{"compound": "extra O atom at an interstitial site near the amorphous Al2O3/amorphous InGa3Zn2O8 interface", "system": "2.2 Å into the amorphous InGa3Zn2O8 from interface 1, bonded to 1 Al + 1 In + 1 Zn at charge +2, bonded to 2 Al + 1 Ga + 1 Zn at charge -2, Fermi level at the VBM of amorphous InGa3Zn2O8, against O2 molecules", "method": "HISS", "remark": "one site in one model; the defect moves or rebonds away from this site; its depth differs with its charge; not checked against measurements", "E_f (q = -2) [eV]": 5.99}
{"compound": "amorphous In2O3", "system": "In atom (with a share of the trapped electrons; neighbours O at 2.09, 2.21, 2.30 and 2.38 Å; nearest metal In at 3.06 Å; 1.84 Å from the defect) at an O vacancy with one H 2.8 Å away (charge -1; as H on metal; the missing O was bonded to 4 In; the metals nearest to the vacant site are In at 1.8 Å, In at 2.1 Å, In at 2.1 Å, In at 2.6 Å and In at 3.7 Å)", "method": "r²SCAN", "remark": "a learned potential made the glass; it may ionize in a larger cell; metals trap two of the electrons, and in HSE06 such forms are almost never as stable as charge +1", "gain ΔN_s in sphere-integrated s-state occupation, referenced to the same atom in the defect-free system": 0.15}
{"compound": "hydroxylated α-Al2O3(0001), with 15.3 bridging OH per nm²", "system": "reaction O-AlH2(NEtMe2)* + H2O → O-AlH(OH)(NEtMe2)* + H2 (co-reactant's ligand exchange; following O-H* + AlH3(NEtMe2) → O-AlH2(NEtMe2)* + H2; the grafted Al is bonded to one O and one OH of the surface), 1.37 nm² cell", "method": "HSE06-D3(BJ)//r2SCAN+rVV10", "remark": "not checked against measurements; other bonds change too", "reaction energy ΔE, separated reactants → separated products [eV]": -1.14, "reaction energy ΔE, separated reactants → adsorbed products (before desorption) [eV]": -1.25, "desorption energy E_des (gaseous product) [eV]": 0.11}
{"compound": "monoclinic zirconium dioxide", "system": "complex of Al incorporated on the Zr sublattice and Sr incorporated on the Zr sublattice, charge -3", "method": "r²SCAN", "remark": "such values missed their lab check, which had only other elements", "Zr 3d XPS binding energy shift from the pristine host (initial-state approximation, one atom 2.9 Å away from the defect center) [eV]": -0.93, "Zr 3d XPS binding energy shift from the pristine host (initial-state approximation, one atom 3.0 Å away from the defect center) [eV]": -0.54}
{"compound": "Si(100)-p(2×2) (clean, buckled dimers)", "system": "N atom (in C9H17HfN2; bonded to 2 C and Hf, and to Si of the surface) of the adsorbed product of the step HfCp(NMe2)3 → Hf(C5H5)(NMe2)2* + NMe2*, coverage 0.85 per nm²", "method": "r2SCAN ΔSCF on r2SCAN+rVV10 geometries", "remark": "not checked against measurements; the product may have lower forms", "N 1s binding-energy shift relative to gas-phase HfCp(NMe2)3 (N bonded to 2 C and Hf), averaged over 3 atoms of this kind [eV]": 1.59, "N 1s ΔE_i, initial-state part, relative to N bonded to 2 C and Hf in gaseous HfCp(NMe2)3, averaged over 3 such atoms [eV]": 3.27, "final-state (screening) part of the N 1s shift relative to N bonded to 2 C and Hf in gaseous HfCp(NMe2)3, a mean over 3 such atoms [eV]": -1.68}
{"compound": "GaSb", "space_group": "F-43m", "system": "in compression along [110], other stresses relaxed", "method": "PBEsol", "compressive load per unit instantaneous area at 12% axial shortening [GPa]": 11.5, "compressive load per unit instantaneous area at 13% axial shortening [GPa]": 12.1, "compressive load per unit instantaneous area at 14% axial shortening [GPa]": 12.3, "compressive load per unit instantaneous area at 14.5% axial shortening [GPa]": 12.3, "compressive load per unit instantaneous area at 15% axial shortening [GPa]": 11.8, "compressive load per unit instantaneous area at 16% axial shortening [GPa]": 11.1}
{"compound": "hafnium orthosilicate", "space_group": "I41/amd, tetragonal", "system": "complex of Al incorporated on the Si sublattice and a Si-on-Hf antisite defect, charge -2, C1 symmetry, local vibrational mode: the highest of 2, in a phonon gap", "method": "r²SCAN", "remark": "its lab check passed, but had no case like this", "ν_harm [cm⁻¹]": 832}
{"compound": "C", "space_group": "Fd-3m", "system": "S on C's site next to a vacancy of C, charge -1, spin 1/2, about D3d symmetry, nucleus: C with 3 C at 1.52 to 1.55 Å and 1 S at 1.97 Å, 1.97 Å from the atom with the most spin, mean of 6 alike", "method": "r2SCAN on HSE06 geometries", "Voronoi spin population of the atom [electrons]": 0.088}
{"compound": "the gas-phase oxidative addition Ir(hfac)(CO) + HCl → IrH(hfac)Cl(CO)", "system": "hfac: hexafluoroacetylacetonate", "method": "r2SCAN-D4//ωB97X-D3(BJ)", "remark": "the same calculation in ωB97M-V missed its lab check on transition metals' reaction enthalpies", "enthalpy change from reactants to products at 298 K [kJ mol⁻¹]": -205.4}
{"compound": "Mo(110) with no preadsorbed species", "system": "band of the S-C stretch of CH2 bonded to C and S (one mode per cell) at the reacting site after the step EtSH → SEt* + H* (EtSH dissociates at a bond to H), 1.1 nm² cell", "method": "r2SCAN+rVV10", "remark": "the product may have lower forms", "mean bond length ⟨r⟩ of the stretching bonds [Å]": 1.849, "bond-projected interatomic force constant in Cartesian coordinates [eV/Å²]": 7.3}
{"compound": "reaction Ni(tmeda)Cl* + AlH(CH3)2Cl* → Ni(tmeda)(CH3)Cl* + AlH(CH3)Cl* on Al-terminated NiAl(100)", "system": "tmeda: tetramethylethylenediamine", "method": "optB88-vdW//rev-vdW-DF2", "remark": "the same calculation in rev-vdW-DF2 missed its lab check; a bond is so stretched that an adsorbate may be little more than its pieces; only an estimate, as no saddle converged", "activation energy relative to the separately adsorbed reactants [eV]": 0.88}
{"compound": "aminated monoclinic HfO2(001) with 3.8 bridging NH2 and 3.8 bridging OH per square nanometre", "system": "band of the symmetric Hf-N stretch of NH bonded to two Hf and Mo (mixed with the antisymmetric Hf-O stretch of O bonded to two Hf and Mo; one mode per cell) at the reacting site after the step N-H* + MoO2Cl2 → N-MoO2Cl* + HCl, 1.1 nm² cell", "method": "PBEsol", "remark": "not checked against measurements; the product may have lower forms; less sure, as it couples to atoms that were held; rough, from few k-points", "absolute IR intensity A per cell (E ∥ surface, both directions summed) [km/mol]": 440}
{"compound": "single Na atom on freestanding 1H-MoS2 monolayer with two adjacent S vacancies in the top S layer", "system": "where it lands from above", "method": "r2SCAN+rVV10", "nearest-neighbour Na–S distance [Å]": 3.02}
{"compound": "bilayer of α-In2Se3-type In2Te3 (fourfold side down) in AbBcA BaAcB stacking", "system": "sites lettered from the bottom, anions in capitals", "method": "LDA", "remark": "not checked against measurements; rough, as the gap is nearly or fully closed; a layer's own planes slip at some shifts, so it may keep its form only by symmetry", "vertical separation between the closest atomic planes of neighboring layers [Å]": 3.005, "potential step ΔV (upper minus lower vacuum) [mV]": -1474.8, "interlayer shear mode (SM) frequency for rigid layers [cm⁻¹]": 12.3, "wavenumber of the rigid-layer breathing mode [cm⁻¹]": 20.6}
{"compound": "amorphous H12Si108 (a-Si:H, 10 at.% H)", "system": "reaction Si-H + HBr → Si-Br + H2 of one molecule with one Si-H bond, at one 1.49 Å bond picked for a low transition state, with the attacked Si bonded to H at 1.49, Si at 2.37, Si at 2.42 and Si at 2.48 Å, and the leaving H to 1 Si", "method": "r2SCAN on r2SCAN+rVV10 geometries", "remark": "barely checked against measurements; a learned potential made the glass; other bonds change too; probably about 0.2 eV too low, to judge by coupled cluster on molecules; the highest of 3 saddles; a higher saddle may lie on the way; the gap nearly closes, so one determinant may be unreliable", "activation energy relative to the molecule's lowest-energy state next to the bond [eV]": 0.47}
{"compound": "diamond-cubic germanium", "system": "complex of a substitutional As atom and a substitutional N atom, in its lowest form at each charge", "method": "HSE06", "ΔE_f (q = 0) at a hydrostatic volume change ΔV/V_0 = -1.5% [meV]": -139, "ΔE_f (q = 0) at a hydrostatic volume change ΔV/V_0 = +1.5% [meV]": 129, "E_f(ε) − E_f(0) for charge state q = 0, biaxial strain ε = -2% in the (001) plane, most favorable orientation [meV]": -273, "E_f(ε) − E_f(0) for charge state q = 0, biaxial strain ε = +2% in the (001) plane, most favorable orientation [meV]": 198, "formation enthalpy change of the defect in charge state 0 with uniaxial loading along [110] to -1% strain, preferred orientation [meV]": -134, "formation enthalpy change of the defect in charge state 0 with uniaxial loading along [110] to +1% strain, preferred orientation [meV]": -22}
{"compound": "Hf2Si2O5N2 glass", "system": "reaction Si-N + HCl → Si-Cl + H-N of one molecule with one Si-N bond, at one 1.7 Å bond picked for a low transition state, with the attacked Si bonded to 3 O and 1 N, and the leaving N to 2 Si and 2 Hf at angles of 88°, 121° and 142° to the bond", "method": "r2SCAN+rVV10", "remark": "this method missed its lab check on reaction energies; a learned potential made the glass; the search is unsure in glasses with a metal; the attacked bond doesn't fully break", "free energy change of the reaction at 25 °C with every gaseous species at 1 bar [eV]": 1.00, "free energy change of the reaction at 400 °C with every gaseous species at 1 bar [eV]": 1.59, "free energy change of the reaction at 900 °C with every gaseous species at 1 bar [eV]": 2.35}
{"compound": "amorphous phase of In-Ga-Zn-O with 10:1:1 cation stoichiometry", "system": "O atom (bonded to 4 In; 3.62 Å from the defect) at interstitial H (charge -1; as a hydroxyl; nearest metals Ga at 2.7 Å, Zn at 2.7 Å, In at 2.8 Å, In at 3.0 Å and In at 3.2 Å)", "method": "r²SCAN", "remark": "such values missed their lab check; a learned potential made the glass; it may ionize in a larger cell; metals trap two of the electrons, and in HSE06 such forms are almost never as stable as charge +1; includes a lasting rearrangement of the glass", "NQCC C_Q for ¹⁷O [MHz]": 2.34, "electric field gradient asymmetry parameter": 0.43}
{"compound": "vapor-phase reaction of (acetylacetonato)(1,5-cyclooctadiene)iridium with CH3OH yielding IrH(CH3O)(acac)(cod)", "system": "acac: acetylacetonate, cod: 1,5-cyclooctadiene", "method": "r2SCAN-D4//ωB97X-D3(BJ)", "remark": "the same calculation in ωB97M-V missed its lab check on activation energies", "298 K activation enthalpy for the singlet channel measured from the separated-reactant asymptote [kJ mol⁻¹]": 103.8}
{"compound": "TaI5 + HBr → TaBrI4 + HI (gas-phase protonolysis)", "method": "ωB97M-V//ωB97X-D3(BJ)", "Eckart transmission coefficient for the highest-energy transition state at 100 °C": 1.2, "Eckart transmission coefficient for the highest-energy transition state at 200 °C": 1.1, "Eckart transmission coefficient for the highest-energy transition state at 300 °C": 1.1, "Eckart transmission coefficient for the highest-energy transition state at 400 °C": 1.1}
{"compound": "the gas-phase protolysis Pt(acac)2 + (CH3)2NNH2 → Pt(CH3N(CH3)NH)(acac) + Hacac", "system": "Hacac: acetylacetone (enol), acac: acetylacetonate", "method": "ωB97M-V//ωB97X-D3(BJ)", "remark": "this method missed its lab check on transition metals' reaction enthalpies", "enthalpy change from reactants to products at 298 K [kJ mol⁻¹]": 55.5, "ΔG_r at 1 bar and 100 °C [kJ mol⁻¹]": 46.2, "ΔG_r at 1 bar and 200 °C [kJ mol⁻¹]": 43.5, "ΔG_r at 1 bar and 300 °C [kJ mol⁻¹]": 40.8, "ΔG_r at 1 bar and 400 °C [kJ mol⁻¹]": 38.1}
{"compound": "gas-phase formation of Cl⁻ and TiCl3(AsH3) from the loosely held adduct TiCl4(AsH3)⁻", "method": "ωB97M-V//ωB97X-D3(BJ)", "remark": "not checked against measurements; unsure, as CCSD(T) disagrees", "energy of dissociation at 0 K [eV]": 2.73}
{"compound": "(111) SrF2 surface", "system": "reaction Sr* + F* + CF3COOH(g) → Sr(CF3COO)* + HF(g) at a top Sr atom (originally bonded to 7 F), 1.29 nm² cell", "method": "HSE06-D3(BJ)//r2SCAN+rVV10", "remark": "not checked against measurements", "reaction energy of ligand uptake [eV]": -0.19}
{"compound": "SiIN(CH3)2/MoSi2(110) (tetragonal phase, Mo/Si-terminated)", "method": "rev-vdW-DF2", "remark": "an adsorbate has partly split; some starts fell apart, so it may be short-lived", "adsorbate net charge from Bader charge analysis [e]": -0.42, "adsorbate-induced work function change, one adsorbate per 1.25 nm² [eV]": -0.07, "highest harmonic wavenumber of the adsorbate [cm⁻¹]": 2991}